r²SCAN+rVV10 run on TiOsP [P4/nmm] finished: volume = 14.5 Å³/atom